formula  space group  system  method  remark  result
PtWHf2  Cmmm  -  LDA  -  DOS near EF (about ±0.4 eV) 0.661 states/eV per atom
Cu3Au-type Pt3Ti  -  Au replacing Pt, 1 in 24  HISS  -  DOS near EF (about ±0.4 eV) 0.456 states/eV per atom
SnZn4Au3Ca2  C222  In replacing Au (8-fold site), 1 in 9  r²SCAN+rVV10  -  DOS near EF (about ±0.4 eV) 0.382 states/eV per atom
Hf3ZrTiN5  R3m  B substituting for N (site 2 of 5), 1 in 20  r²SCAN  -  DOS near EF (about ±0.4 eV) 0.316 states/eV per atom
InAu5Ge  P4/mmm  -  LDA  -  DOS near EF (about ±0.4 eV) 0.321 states/eV per atom
Sn2PtLa  P21/m  Al replacing Sn (site 1 of 3), 1 in 16  HSE06  -  DOS near EF (about ±0.4 eV) 0.307 states/eV per atom
In7Mg  Fm-3m  -  r²SCAN  doubtful  DOS near EF (about ±0.4 eV) 0.489 states/eV per atom
Fe3PtAl4  P4/mmm  neutral Fe vacancy (site 1 of 3), 32-atom cell  r²SCAN  doubtful  DOS near EF (about ±0.4 eV) 0.485 states/eV per atom; spin polarisation of the electronic states near the Fermi level -19.29 %; M_tot per cell 8.37 μ_B; largest on-site spin moment 2.427 μ_B
Ca5Ge3  I4/mcm  As replacing Ge (9-fold site), 1 in 12  TM  -  DOS near EF (about ±0.4 eV) 0.376 states/eV per atom
ScPd2In7  I4/mmm  -  HSE06  -  DOS near EF (about ±0.4 eV) 0.288 states/eV per atom
Sn2S3Te  P3m1  Sb replacing Te, 1 in 4  TM  -  DOS near EF (about ±0.4 eV) 0.253 states/eV per atom
TiWHf2O8  C2  N replacing O (next to 2 Hf and 1 W), 1 in 24  r²SCAN  -  DOS near EF (about ±0.4 eV) 0.266 states/eV per atom; spin polarisation of the electronic states near the Fermi level 49.24 %; M_tot per cell 2.999 μ_B; largest on-site spin moment 0.751 μ_B
Mo6Nb5Ti  Immm  -  r²SCAN+SOC  -  DOS near EF (about ±0.4 eV) 0.856 states/eV per atom
AlRhU  P-62m  Ag replacing Rh (next to 6 Al and 3 U), 1 in 9  HISS  -  DOS near EF (about ±0.4 eV) 0.424 states/eV per atom; spin polarisation of the electronic states near the Fermi level 1.12 %; M_tot per cell 20.02 μ_B; largest on-site spin moment 1.987 μ_B
SnSTe  I41md  neutral S-on-Sn antisite, 24-atom cell  HSE06  -  DOS near EF (about ±0.4 eV) 0.142 states/eV per atom
CaNi4AsP2  P4/mmm  neutral P vacancy, 32-atom cell  HSE06  -  DOS near EF (about ±0.4 eV) 0.372 states/eV per atom
In3CuPd2La3  P31m  neutral antisite Cu on the In sublattice, 27-atom cell  HSE06  -  DOS near EF (about ±0.4 eV) 0.504 states/eV per atom
Ir3RuLa2  P63/mmc  In replacing Ir, 5.56% In  r²SCAN  -  DOS near EF (about ±0.4 eV) 0.653 states/eV per atom
Ni4ZrHf2Ge2Si2  Imm2  -  AM05  -  DOS near EF (about ±0.4 eV) 0.392 states/eV per atom
AgSc6Te2  P-62m  neutral antisite Ag on the Te sublattice, 27-atom cell  HSE06  -  DOS near EF (about ±0.4 eV) 0.827 states/eV per atom
Al4Rh3Ru  Pmmm  neutral antisite Ru on the Rh sublattice (site 1 of 2), 32-atom cell  rev-vdW-DF2  -  DOS near EF (about ±0.4 eV) 0.246 states/eV per atom
Ba2Nb5O9  P4/mmm  -  vdW-DF-C09  -  DOS near EF (about ±0.4 eV) 0.200 states/eV per atom
CoAg2CuSn4  P2/m  neutral Co-on-Ag antisite (next to 2 Co and 6 Sn), 32-atom cell  r²SCAN  -  DOS near EF (about ±0.4 eV) 0.503 states/eV per atom
Ga3Au6Sr2  R-3c  Cd replacing Ga, 1 in 12  PBEsol  -  DOS near EF (about ±0.4 eV) 0.350 states/eV per atom
Al5CoTa  P4/mmm  neutral Ta-site vacancy, 28-atom cell  r²SCAN+rVV10  -  DOS near EF (about ±0.4 eV) 0.359 states/eV per atom
AlPd6Hf  P4/mmm  Ta replacing Hf, 1 in 4  r²SCAN  -  DOS near EF (about ±0.4 eV) 0.367 states/eV per atom
Hf2TaMoGe2  Pmc21  -  BEEF-vdW  -  DOS near EF (about ±0.4 eV) 0.302 states/eV per atom; alloy formation enthalpy from the Pnma parent compounds HfMoGe and HfTaGe -42.67 meV per atom
Fe11Si5  Pm-3m  Sn substituting for Fe (next to 8 Fe), 4.55% Sn  HSE06  doubtful: the cell isn't fully relaxed  DOS near EF (about ±0.4 eV) 0.336 states/eV per atom; spin polarisation of the electronic states near the Fermi level -32.97 %; M_tot per cell 53.55 μ_B; largest on-site spin moment 3.111 μ_B
monoclinic V6C5  C2/m  -  vdW-DF2  -  DOS near EF (about ±0.4 eV) 0.503 states/eV per atom
Ga9Sr5  R-3m  -  r²SCAN  -  DOS near EF (about ±0.4 eV) 0.360 states/eV per atom
AlFeGe  P42/mmc  -  HSE06  -  DOS near EF (about ±0.4 eV) 0.378 states/eV per atom; G_Hill 88.50 GPa; E_Hill 223.9 GPa; C11 325.8 GPa; C12 42.30 GPa; C13 79.22 GPa
Al5Mn2V  I4/mmm  -  mBEEF  doubtful  DOS near EF (about ±0.4 eV) 0.381 states/eV per atom; spin polarisation of the electronic states near the Fermi level -20.87 %; largest on-site spin moment 2.656 μ_B